Calculated properties

[r2SCAN meta-GGA] perovskite SrVO3: magnetic moment = 0.20 Bohr magnetons per atom